First-principles data

Task: estimate the PET-OMat-S (machine-learned potential) result for the (101) surface of tetragonal BaNi2As2 [I4/mmm] (11.5 Å film).
Answer: surface energy 0.51 J/m2

Q: What does r2SCAN+D3(BJ) give for a (110)-oriented surface of CsCl-type SrCd (d$_{slab}$ = 16.9 Å) (remark: doubtful: it includes the strain energy of another functional's geometry)?
A: The surface energy is 0.68 J/m2.

Task: estimate the PBE result for a (11$\bar{2}$0)-oriented surface of ZnSiN$_{2}$ [R$\bar{3}$m] (d$_{slab}$ = 4.3 Å) (remark: doubtful: the cell's symmetry or starting geometry may have kept it from a lower structure).
Answer: surface energy 2.28 J/m2

Task: estimate the PBEsol result for a (010)-oriented surface of ZnGeN$_{2}$ [P2$_{1}$/c] (d$_{slab}$ = 15.9 Å).
Answer: surface energy 1.41 J/m2

Q: What does PET-MAD-S 1.6 (machine-learned potential) give for a (11$\bar{2}$0)-oriented surface of CdHgS$_{2}$ [P3m1] (d$_{slab}$ = 4.2 Å)?
A: The surface energy is 0.28 J/m2.

Task: estimate the LDA result for the (010) surface of MgLa2TiO6 [P21/c] (8.5 Å film) (remark: doubtful: it includes the strain energy of another functional's geometry).
Answer: surface energy 1.41 J/m2

Q: What does MACE-MPA-0+D3(BJ) (machine-learned potential) give for a (110)-oriented surface of half-Heusler TiNiSn (d$_{slab}$ = 10.4 Å)?
A: The surface energy is 2.14 J/m2.

Q: What does PBE give for a (11$\bar{2}$0)-oriented surface of In$_{2}$PSb [R3m] (d$_{slab}$ = 4.4 Å) (remark: doubtful: it includes the strain energy of another functional's geometry)?
A: The surface energy is 0.29 J/m2.

Task: estimate the LDA result for a (001)-oriented surface of AuCuAl$_{2}$ [P2$_{1}$/m] (d$_{slab}$ = 18.9 Å) (remark: doubtful: it includes the strain energy of another functional's geometry).
Answer: surface energy 1.95 J/m2

Task: estimate the PET-MAD-S 1.6 (machine-learned potential) result for a (0001)-oriented surface of hcp Li (d$_{slab}$ = 7.6 Å).
Answer: surface energy 0.51 J/m2

Q: What does PBEsol give for a (110)-oriented surface of NaAgO [F$\bar{4}$3m] (d$_{slab}$ = 7.9 Å)?
A: The surface energy is 0.18 J/m2.

Q: What does r2SCAN give for a (11$\bar{2}$0)-oriented surface of PtHg$_{2}$GaPb$_{2}$ [R$\bar{3}$m] (d$_{slab}$ = 4.7 Å) (remark: doubtful: it includes the strain energy of another functional's geometry)?
A: The surface energy is 0.41 J/m2.